Relaxed structures from a DFT study of a free-standing (100) film of 6 cation layers cut from non-polar orthorhombic (Pbcn) ZrO2; indexed on a 5.0 × 5.6 × 5.2 Å cell, at -1.5% biaxial strain, bare

They can include metastable forms, forms that only their symmetry keeps from distorting, and reference structures, such as a clean host or a free molecule. Many lattices were held, and may come from another functional. Learned potentials proposed many of the starting structures, and made any amorphous part.

A film (24 O and 12 Zr atoms), relaxed in r2SCAN+rVV10:
36
Lattice="5.1053 0 0 0 5.5308 0 0 0 28.4" pbc="T T F"
O 0.244 0.315 6.984
O 2.795 5.062 6.982
Zr 3.792 0.92 8.012
Zr 1.24 4.453 8.011
O 5.052 2.632 8.811
O 2.5 2.742 8.805
O 4.942 5.416 9.421
O 2.39 5.483 9.421
Zr 1.197 1.565 10.23
Zr 3.75 3.802 10.226
O 3.095 2.021 11.203
O 0.538 3.346 11.214
O 0.588 0.604 11.93
O 3.125 4.762 11.934
Zr 3.808 1.075 12.888
Zr 1.267 4.276 12.895
O 5.022 2.502 13.869
O 2.488 2.835 13.879
O 5.043 5.277 14.196
O 2.507 0.081 14.258
Zr 1.237 1.524 15.191
Zr 3.819 3.88 15.221
O 0.565 3.338 16.143
O 3.007 2.053 16.253
O 0.46 0.436 16.8
O 3.09 4.661 16.94
Zr 3.89 1.153 17.799
Zr 1.23 4.323 17.899
O 0.008 2.62 18.554
O 2.343 0.46 18.912
O 4.938 0.061 19.485
O 2.245 3.331 19.577
Zr 0.973 1.812 20.301
Zr 3.419 4.674 20.524
O 4.784 3.088 21.153
O 2.249 0.463 21.418

A film (24 O and 12 Zr atoms), relaxed in r2SCAN+rVV10:
36
Lattice="5.1053 0 0 0 5.5308 0 0 0 28.9" pbc="T T F"
O 5.094 1.383 7.007
O 2.574 4.132 7.07
Zr 1.2 0.048 7.811
Zr 3.754 2.773 7.861
O 2.67 1.199 8.591
O 0.164 3.94 8.609
O 0.509 0.661 9.711
O 3.09 3.354 9.852
Zr 4.658 4.556 10.538
Zr 2 1.795 10.63
O 3.239 0.307 11.326
O 0.484 2.984 11.536
O 0.544 5.495 12.22
O 2.789 2.559 12.508
Zr 4.137 1.058 13.11
Zr 1.43 3.889 13.388
O 2.901 5.318 14.077
O 4.999 2.654 14.259
O 0.314 5.414 14.716
O 2.319 2.963 15.133
Zr 3.848 4.305 15.769
Zr 0.853 1.59 15.865
O 4.384 0.559 16.851
O 0.029 3.212 16.889
O 2.555 4.455 17.459
O 1.938 1.639 17.586
Zr 3.324 0.589 18.604
Zr 1.287 3.384 18.606
O 4.822 1.895 19.387
O 4.865 4.655 19.354
O 2.324 2.147 20.089
O 2.257 4.886 20.057
Zr 0.651 0.666 20.831
Zr 3.948 3.412 20.833
O 5.07 2.219 21.893
O 4.625 4.991 21.866
